DFT results

formula, space group, theory, ρ_calc [g cm⁻³], energy above the lowest-energy combination of other phases [meV atom⁻¹], cohesive energy Ec [eV/atom]
Cs2SiS3, "C2/m, no. 12", r2SCAN+rVV10, 3.32, -45, 3.96